Calculated properties

1. Mg6Bi2N (space group Fm-3m), neutral Mg-on-Bi antisite, 36-atom cell, from the pure elements: TPSS (remark: doubtful: it includes the strain energy of another functional's geometry) formation energy 0.82 eV
2. Co5Al (space group P-62m), neutral Co vacancy (next to 3 Al and 9 Co), 36-atom cell: r2SCAN mean radial shift ⟨Δr⟩ of the defect's first neighbours (negative if inward) -0.021 Å, maximum change in position of a host atom 0.298 Å
3. La2AuZnSi2 (space group P-6m2), (11-20) surface, 8.5 Å film: r2SCAN work function Φ 3.57 eV
4. orthorhombic LaZr₂Sn (space group Cmcm), (001) surface, 8.8 Å slab: LDA work function Φ 3.53 eV
5. triclinic In₁₂C₂PN₃ (space group P1): PET-MAD-S 1.6 (machine-learned potential) isotropic shear modulus μ (Hill approximation) 27.62 GPa, Hill-averaged Young's modulus 74.00 GPa, maximum zone-centre phonon frequency ω_max of the modelled cell 467.6 1/cm, energy relative to the composition-weighted average of In₆CN₂ and In₆CP₂ in their C2/m forms 23.75 meV/atom, Poisson's ratio (Voigt–Reuss–Hill average) 0.339, aggregate compressional wave velocity VP 3.918 km s⁻¹
6. tetragonal MgTaRh₂ (space group I4/mmm), (100) surface, 6.3 Å slab: r2SCAN computed bandgap energy 0.00 eV
7. monoclinic ordered Na₂AlScTe₂.₅Se₁.₅ (space group Cm): vdW-DF2 (remark: doubtful: it includes the strain energy of another functional's geometry) formation energy from the elements -1.03 eV/atom
8. monoclinic LiAg₃Cu₂P₂S₈ (space group C2): HSE06 formation energy from the elements -0.44 eV/atom